{"formula": "MnFe4", "sg": "Fmmm", "case": "(010) surface, 7.8 Å film", "xc": "DFT-r2SCAN", "remark": "doubtful: it includes the strain energy of another functional's geometry", "surface energy σ [J m⁻²]": 2.4}
{"formula": "tetragonal ZrMo4(100) surface", "sg": "I4/m", "case": "7.2 Å thick layer", "xc": "HSEsol", "remark": "doubtful: it includes the strain energy of another functional's geometry", "surface energy σ [J m⁻²]": 2.9}
{"formula": "orthorhombic HfAu5(010) surface", "sg": "Cmmm", "case": "6.0 Å thick layer", "xc": "DFT-r2SCAN", "surface energy σ [J m⁻²]": 1.0}
{"formula": "tetragonal VWFe2(110) surface", "sg": "P4/mmm", "case": "7.8 Å thick layer", "xc": "DFT-r2SCAN", "remark": "doubtful: it includes the strain energy of another functional's geometry", "surface energy σ [J m⁻²]": 3.2}
{"formula": "cubic PuGe3(111) surface", "sg": "Pm-3m", "case": "7.2 Å thick layer", "xc": "PBEsol+D3(BJ)", "remark": "not the ground state; doubtful: it includes the strain energy of another functional's geometry", "surface energy σ [J m⁻²]": 1.8}
{"formula": "orthorhombic Mg2YAu(001) surface", "sg": "Cmcm", "case": "12.0 Å thick layer", "xc": "r²SCAN+SOC", "remark": "doubtful: it includes the strain energy of another functional's geometry", "surface energy σ [J m⁻²]": 1.0}
{"formula": "tetragonal MgSnP(100) surface", "sg": "P4/nmm", "case": "8.8 Å thick layer", "xc": "SevenNet-0 (machine-learned potential)", "surface energy σ [J m⁻²]": 0.4}
{"formula": "tetragonal Zr2Pd2AlSb(110) surface", "sg": "I-42d", "case": "4.4 Å thick layer", "xc": "DFT-PBEsol", "surface energy σ [J m⁻²]": 1.7}
{"formula": "monoclinic Bi3AsSe3(010) surface", "sg": "P21/m", "case": "4.2 Å thick layer", "xc": "DFT-PBEsol", "surface energy σ [J m⁻²]": 0.3}
{"formula": "rhombohedral BaSrIrGa(11-20) surface", "sg": "R3m", "case": "6.5 Å thick layer", "xc": "r²SCAN+SOC", "remark": "doubtful: it includes the strain energy of another functional's geometry", "surface energy σ [J m⁻²]": 0.7}
{"formula": "orthorhombic KSmF4(001) surface", "sg": "Pnma", "case": "7.7 Å thick layer", "xc": "r²SCAN+SOC", "remark": "doubtful: it includes the strain energy of another functional's geometry", "surface energy σ [J m⁻²]": 0.5}
{"formula": "tetragonal Zr4CoGa(101) surface", "sg": "P4/mcc", "case": "8.3 Å thick layer", "xc": "SG4", "remark": "doubtful: it includes the strain energy of another functional's geometry", "surface energy σ [J m⁻²]": 1.9}